## YCu3CrTc3O12 (R-3)
r2SCAN+U results
gain of a non-collinear order over the lowest collinear one: 11.7 meV per magnetic atom
gain of a non-collinear order with the crystal held: 8.2 meV per magnetic atom
gain of a non-coplanar order over the lowest flat or collinear one: 0.0 meV per magnetic atom
gain of the lowest order found, collinear or not, over the try's own: 11.7 meV per magnetic atom
angle between the nearest spins that lie on no one line: 125 °
net moment per magnetic atom with spins free to turn: 0.49 μB

## Mn₂₃Ti₆ (Fm3̄m, No. 225)
DFT-r2SCAN results
gain of a non-collinear order over the lowest collinear one: 0.0 meV per magnetic atom
gain of a non-collinear order with the crystal held: 0.0 meV per magnetic atom
gain of a non-coplanar order over the lowest flat or collinear one: 0.0 meV per magnetic atom
gain of the lowest order found, collinear or not, over the try's own: 0.0 meV per magnetic atom
net moment per magnetic atom with spins free to turn: 1.16 μB
magnetisation with spins free to turn: 0.75 T

## Tc₃GaCu₃YO₁₂ (R3̄, No. 148)
r2SCAN+U results
gain of a non-collinear order over the lowest collinear one: 10.2 meV per magnetic atom
gain of a non-collinear order with the crystal held: 7.3 meV per magnetic atom
gain of a non-coplanar order over the lowest flat or collinear one: 0.0 meV per magnetic atom
gain of the lowest order found, collinear or not, over the try's own: 10.2 meV per magnetic atom
angle between the nearest spins that lie on no one line: 130 °
net moment per magnetic atom with spins free to turn: 0.45 μB

## Fe₂Bi₄O₉ (C2, No. 5)
r2SCAN+rVV10 results
gain of a non-collinear order over the lowest collinear one: 6.1 meV per magnetic atom
gain of a non-collinear order with the crystal held: 6.2 meV per magnetic atom
gain of a non-coplanar order over the lowest flat or collinear one: 0.0 meV per magnetic atom
gain of the lowest order found, collinear or not, over the try's own: 6.1 meV per magnetic atom
angle between the nearest spins that lie on no one line: 147 °
net moment per magnetic atom with spins free to turn: 0.00 μB